Computed values

| Compound | Symmetry | Case | Method | Remark | E_form [eV] |
|---|---|---|---|---|---|
| tetragonal CuIn3As2Se2 | P-4m2 | neutral V_As center, 32-atom cell, chemical potentials of the pure elements | r2SCAN meta-GGA | - | 2.69 |
| tetragonal GaBP2 | P-4m2 | neutral H_i center, 32-atom cell, chemical potentials of the pure elements | DFT-LDA | doubtful: it includes the strain energy of another functional's geometry | 1.03 |
| trigonal Sr3TiAl2O9 | P-3m1 | neutral V_Al center, 45-atom cell, chemical potentials of the pure elements | optB88-vdW | doubtful: it includes the strain energy of another functional's geometry | 13.40 |
| Ga3Al4P3Sb4 | Cm | neutral Sb vacancy (site 1 of 4), 42-atom cell, from the pure elements | DFT (PBEsol) | doubtful | 2.70 |
| triclinic In5Ga3Te3Se5 | P1 | neutral V_Se center (site 2 of 5), 32-atom cell, chemical potentials of the pure elements | r²SCAN+D4 | - | 2.79 |
| tetragonal La2Pd5Ge2 | P4/mmm | neutral Pd_Ge center, 36-atom cell, chemical potentials of the pure elements | HSE06 hybrid DFT | doubtful: it includes the strain energy of another functional's geometry | 0.22 |
| cubic RuRhAlSi | F-43m | neutral Al_Si center, 32-atom cell, chemical potentials of the pure elements | AM05 | doubtful: it includes the strain energy of another functional's geometry | -0.74 |
| monoclinic Zn3AsBr2I | Pm | neutral V_Br center (3-fold site), 28-atom cell, chemical potentials of the pure elements | WC | doubtful: it includes the strain energy of another functional's geometry | 3.71 |
| tetragonal Ti2TaSb | P42/mmc | neutral Ta_Sb center, 32-atom cell, chemical potentials of the pure elements | DFT (PBEsol) | - | 0.80 |
| monoclinic InAl3B4As8 | Cm | neutral V_As center (site 1 of 8), 48-atom cell, chemical potentials of the pure elements | PET-OMat-S (machine-learned potential) | - | 0.77 |
| tetragonal PdCuAl2 | P4/mmm | neutral V_Cu center, 32-atom cell, chemical potentials of the pure elements | DFT (PBEsol) | - | 0.51 |
| monoclinic ZrTiN | C2/m | neutral N_i center, 36-atom cell, chemical potentials of the pure elements | DFT (PBEsol) | - | -3.98 |
| monoclinic Ti3Pt4Si4 | C2/m | neutral Pt_Ti center (13-fold site), 33-atom cell, chemical potentials of the pure elements | vdW-DF3-opt2 | doubtful: it includes the strain energy of another functional's geometry | 1.56 |
| vacancy-ordered double perovskite Rb2ZrCl6 | - | neutral V_Zr center, 36-atom cell, chemical potentials of the pure elements | DFT (PBEsol) | doubtful: the cell isn't fully relaxed | 13.95 |
| orthorhombic RuSbP | Pmn21 | neutral V_Ru center, 24-atom cell, chemical potentials of the pure elements | r2SCAN meta-GGA | - | 3.50 |
| NbWS2Se2 | P3m1 | neutral Nb vacancy (next to 6 Se), 48-atom cell, from the pure elements | r2SCAN meta-GGA | doubtful: it includes the strain energy of another functional's geometry | 3.96 |